{"formula": "KCO2", "sg": "No. 12", "xc": "r²SCAN", "mean distance from the K site to its 6 nearest neighbours [Å]": 2.778}
{"formula": "KLa2TaO6", "sg": "No. 14", "xc": "GGA-PBEsol", "mean distance from the K site to its 6 nearest neighbours [Å]": 2.686}